Simulation summary

| compound | system | functional | remark | Ga 1s binding energy shift without final-state effects, relative to the Ga average in the defect-free film [eV] | initial-state Ga 1s core-level binding energy shift relative to the same atom in the defect-free structure [eV] |
|---|---|---|---|---|---|
| amorphous oxide of In and Ga in the atomic ratio 1:2 | Ga atom (with a share of the trapped electrons; neighbours O at 1.92, 1.94, 2.04 and 2.21 Å; nearest metal Ga at 2.64 Å; 1.66 Å from the defect) at an O vacancy (charge 0; the missing O was bonded to 1 In and 3 Ga; nearest metals Ga at 1.6 Å, Ga at 1.7 Å, Ga at 2.3 Å, In at 2.7 Å and Ga at 3.2 Å) | DFT (r2SCAN) | not checked against measurements; a learned potential made the glass; with the core hole its sign may differ | 0.18 | -0.10 |
| amorphous oxide of In and Ga in the atomic ratio 1:5 | Ga atom (bonded to 4 O; 3.75 Å from the defect) at interstitial H (charge -1; as H on metal; nearest metals Ga at 1.6 Å, Ga at 2.9 Å, In at 3.4 Å, In at 3.4 Å and Ga at 3.5 Å) | DFT (r2SCAN) | not checked against measurements; a learned potential made the glass; usually not the lowest form at this charge; without the cell's charged background, about 0.2 eV higher per unit of positive charge; with the core hole its sign may differ | -0.41 | 0.03 |
| amorphous oxide of Ga and Zn in the atomic ratio 2:1 | Ga atom (bonded to 4 O; 3.59 Å from the defect) at an O vacancy (charge +2; the missing O was bonded to 2 Ga and 1 Zn; nearest metals Zn at 1.8 Å, Ga at 2.1 Å, Ga at 2.6 Å, Zn at 3.0 Å and Ga at 3.3 Å) | DFT (r2SCAN) | not checked against measurements; a learned potential made the glass; without the cell's charged background, about 0.2 eV higher per unit of positive charge; with the core hole its sign may differ | -0.18 | -0.13 |
| amorphous In-Ga-Zn oxide (In:Ga:Zn = 2:3:1) | Ga atom (bonded to 4 O; 2.33 Å from the defect) at an O vacancy holding two H (charge +2; as one H on metal and a hydroxyl; the missing O was bonded to 1 In and 2 Ga; nearest metals Ga at 1.9 Å, In at 1.9 Å, Ga at 3.1 Å, Ga at 3.2 Å and Ga at 3.6 Å) | DFT (r2SCAN) | not checked against measurements; a learned potential made the glass; includes a lasting rearrangement of the glass; without the cell's charged background, about 0.2 eV higher per unit of positive charge; with the core hole its sign may differ | -0.31 | 0.08 |